| Compound | Space group | Case | Functional | Remark | Result |
|---|---|---|---|---|---|
| ScOBr | Pmmn | - | r2SCAN+rVV10 | - | calculated minimum direct band gap 3.84 eV |
| Zr₂RuPtBi₂ | I-42d, No. 122 | at T = 600 K | r²SCAN | - | intragranular κ_lat along the a axis (grain size 100 nm) 2.8 W/mK; κL ∥ b (within one 100 nm grain) 2.8 W/mK; c-axis lattice thermal conductivity of a single 100 nm grain 2.6 W/mK |
| Sr₈RhSi₂O₁₄ | C2, No. 5 | at T = 300 K | r²SCAN | - | cubic force at classical thermal amplitudes (% of harmonic) 16; 4ph percentage of the scattering rate of heat-carrying modes 23; Wigner coherence term as a percentage of total κL 52 |
| Hg2Zn2OF6 | Fd-3m | - | r²SCAN | - | static k value 10.5 |
| Cd₂ZnS₃ | Imm2, No. 44 | - | r²SCAN | signs depend on the cell's orientation | second-order nonlinear coefficient d32 -14.8 pm/V; second-order nonlinear coefficient d31 13.0 pm/V; second-order nonlinear coefficient d33 -0.61 pm/V |
| ZnSbF₇ | Imma, No. 74 | holes | r2SCAN+SOC | - | 900 K Seebeck coefficient when doped to 1e+18 carriers per cubic centimeter 750 μV K⁻¹; 900 K Seebeck coefficient when doped to 1e+19 carriers per cubic centimeter 552 μV K⁻¹; 900 K Seebeck coefficient when doped to 1e+20 carriers per cubic centimeter 354 μV K⁻¹; 900 K Seebeck coefficient when doped to 1e+21 carriers per cubic centimeter 160 μV K⁻¹ |
| Ni2ScTaO6 | R3 | at 300 K | r2SCAN+U | - | wavenumber below which vibrational modes carry 50% of the heat current 61 cm^-1; wavenumber below which vibrational modes carry 90% of the heat current 120 cm^-1 |
| AgGaSeS | I2₁2₁2₁, No. 24 | - | r²SCAN | - | αa (300 K) 8.0 ppm/°C; αb (300 K) 18.7 ppm/°C; αc(300 K) -7.8 ppm/°C |